First-principles data

Compound & Symmetry & Theory & net magnetic moment μ [μ_B/atom] \\
\hline
Sr2Rh4BiAs3 & P-4m2 & r2SCAN & 0.06 \\
MnNi14Ge & P4/mmm & r2SCAN & 0.78 \\
Rb2NaUS4 & P2/m & r²SCAN+rVV10 & 0.00 \\
Fe3CoP2 & Pmc21 & r2SCAN & 0.85 \\
Y3Fe2Ir4 & P-1 & r2SCAN & 0.02 \\
Tl3Mn2Br2Cl5 & I4/mmm & r²SCAN+U+rVV10 & 0.00 \\
Na3Cd2CoO6 & C2/m & r²SCAN+U & 0.00 \\
Sc8Zr & Fmm2 & r2SCAN & 0.27 \\
InTi3Te6 & P21/m & r²SCAN+rVV10 & 0.00 \\
KLi6RhO6 & R-3m & r2SCAN & 0.14 \\
SrIn2NpBr8 & P2/m & r²SCAN+rVV10 & 0.00 \\
VMnIr2 & P4/mmm & r2SCAN & 0.47 \\
Ba8Mn8O21 & Pm & r²SCAN+U & 0.00 \\
La6GeSb2 & Amm2 & r²SCAN+rVV10 & 0.22 \\
CuMg2IrO6 & P21/c & r²SCAN+U & 0.00 \\
Ti3CoBe8 & R3m & r2SCAN & 0.25 \\
Co2RuIr2 & P-3m1 & r2SCAN & 0.00 \\
AcCr(PO4)2 & P-3 & r²SCAN+U & 0.25 \\
Ti4AgIn & Cmmm & r2SCAN & 0.00 \\
Sc6Co2Pd & Immm & r2SCAN & 0.00 \\
KLiMnBr6 & P312 & r²SCAN+U+rVV10 & 0.33 \\
CaYMg & P4/nmm & r2SCAN & 0.00 \\
LuCrO2 & P2/c & r²SCAN+U & 0.00 \\
MgMnSn & P4/nmm & r2SCAN & 0.00 \\